We ran TASK on a Si vacancy near the SiO2/4H-SiC(1-100) interface (on the 4H-SiC side, 5.6 Å from interface 2, site with 4 C nearest neighbors) (remark: one site in one model; the defect moves or rebonds away from this site; the same calculation in HSE06 missed its lab check) and found that its U_eff (q = +1) is 0.85 eV, its U_eff (q = 0) is -0.98 eV and its U_eff (q = -1) is 1.14 eV.
We ran HSE06+D3(BJ) on an O vacancy near the interface of amorphous SiO2 on monolayer MoS2 (7.3 Å into the amorphous SiO2 from interface 2, at a site bonded to 2 Si) (remark: one site in one model; not converged with the cell's size; this method missed its lab check) and found that its U_eff (q = +1) is -2.40 eV.
We ran HISS on interstitial O near the interface of amorphous Al2O3 on β-Ga2O3(-201) (0.7 Å into the β-Ga2O3 from interface 1, bonded to 3 Ga at charge +1, bonded to 3 Ga at charge -2) (remark: one site in one model; the defect moves or rebonds away from this site; not converged with the cell's size; its depth differs with its charge; the same calculation in HSE06 missed its lab check) and found that its U_eff (q = -1) is -1.38 eV.
We ran HISS on interstitial N near the interface of Si4O5N2 on Si(001) (1.5 Å into the Si from interface 2, bonded to 3 Si at charge +1, bonded to 2 Si at charge -1) (remark: one site in one model; includes a wider rearrangement of the stack; its rebonding leaves an atom further out short of a bond; the defect moves or rebonds away from this site; the same calculation in HSE06 missed its lab check) and found that its U_eff (q = 0) is 0.33 eV.
We ran TASK on V_O defect in the interface region of a-La2O3 on a-SiO2 (4.9 Å from interface 1 in a-La2O3, coordinated by 4 La) (remark: one site in one model; includes a wider rearrangement of the stack; not converged with the cell's size; a lower structure may be missing; the same calculation in HSE06 missed its lab check) and found that its U_eff (q = +1) is 0.12 eV.
When O_i near the a-Al2O3/a-SiO2 interface (site in a-Al2O3 at 0.9 Å from interface no. 2, coordinated by 4 Al in the +2 state and by 4 Al in the -2 state) is calculated with HISS (remark: one site in one model; the defect moves or rebonds away from this site; not converged with the cell's size; a charge may be bound only by the small cell; the same calculation in HSE06 missed its lab check), the U_eff (q = 0) is 1.76 eV.
When interstitial O in amorphous In2O3 (at a site where it rests at charge 0 as a peroxide ion, with O bonded to In at 2.21 Å, In at 2.42 Å, and O bonded to In at 2.25 Å, In at 2.32 Å, In at 2.56 Å) is calculated with DFT (r2SCAN) (remark: a learned potential made the glass; not checked against measurements, and a related check on crystals missed; a single hole may be bound too weakly; one site in one model), the effective Hubbard correlation energy U of the defect is 0.01 eV.
When an O vacancy near the interface of Hf0.5Zr0.5O2/SiO2 on Si(001) (0.2 Å into the Si from interface 4, the lower (001) face of Si against SiO2, at a site bonded to 2 Si) is calculated with HISS (remark: one site in one model; the same calculation in HSE06 missed its lab check), the U_eff (q = -1) is -1.28 eV.
We ran hybrid DFT (HSE06) on a near-interface Ga vacancy, SiO2 on the polar faces of Al0.25Ga0.75N (d = 5.8 Å from interface 1 on the Al0.25Ga0.75N side, metal-polar Al0.25Ga0.75N (0001) contacting SiO2, 4×N coordination) (remark: one site in one model; not converged with the cell's size; an unsure charge correction; a broken-symmetry spin state; this method missed its lab check) and found that its U_eff (q = -1) is 0.63 eV.
When an O vacancy near the interface of orthorhombic Hf0.5Zr0.5O2(100) on amorphous Al2O3 (0.8 Å into the orthorhombic Hf0.5Zr0.5O2 from interface 1, at a site bonded to 1 Al + 1 Hf + 1 Zr) is calculated with hybrid DFT (HSE06) (remark: one site in one model; this method missed its lab check), the U_eff (q = +1) is 0.14 eV.
We ran HISS on O_i in a-InGaZnO4 (quench rate 270 K/ps) (at a site where it rests at charge 0 as a peroxide ion, with O bonded to Ga at 1.84 Å, Zn at 2.01 Å, and O bonded to In at 2.13 Å) (remark: a learned potential made the glass; not checked against measurements, and a related check on crystals missed; a single hole may be bound too weakly; one site in one model; a lower form of another sort isn't counted) and found that its effective Hubbard correlation energy U of the defect is -0.69 eV.
We ran DFT (r2SCAN) on an O vacancy near the Si(001)/nitrided SiO2 interface (2.7 Å from interface 1 in a-SiO2, coordinated by 2 Si) (remark: one site in one model; the same calculation in HSE06 missed its lab check) and found that its U_eff (q = +1) is -0.47 eV.
When N on O's site near the interface of amorphous Al2O3 on amorphous InGa3Zn2O8 (1.2 Å into the amorphous Al2O3 from interface 1, at a site bonded to 2 Al + 1 Ga) is calculated with HISS (remark: one site in one model; not converged with the cell's size; the same calculation in HSE06 missed its lab check), the U_eff (q = +1) is 0.21 eV and the U_eff (q = 0) is 0.45 eV.
When interstitial oxygen near the interface between amorphous Al2O3 and monolayer MoS2 (0.4 Å into the monolayer MoS2 from interface 1, bonded to 1 S at charge 0, bonded to 2 Al + 1 H at charge -2) is calculated with r²SCAN+rVV10 (remark: one site in one model; includes a wider rearrangement of the stack; the defect moves or rebonds away from this site; not converged with the cell's size; its depth differs with its charge; the same calculation in HSE06 missed its lab check), the U_eff (q = -1) is -1.40 eV.
When Mg on Hf's site near the interface of amorphous HfO2 on amorphous InGaZn4O7 (0.7 Å into the amorphous HfO2 from interface 1, at a site bonded to 5 O) is calculated with HISS (remark: one site in one model; involves a charge at which the stack's own anions bond to each other; the same calculation in HSE06 missed its lab check), the U_eff (q = 0) is 0.80 eV.
When Nb on Hf's site near the interface of amorphous HfO2 on amorphous SiO2 (0.2 Å into the amorphous HfO2 from interface 2, at a site bonded to 7 O) is calculated with HISS (remark: one site in one model; includes a wider rearrangement of the stack; not converged with the cell's size; the same calculation in HSE06 missed its lab check), the U_eff (q = -2) is -0.51 eV and the U_eff (q = -3) is 1.53 eV.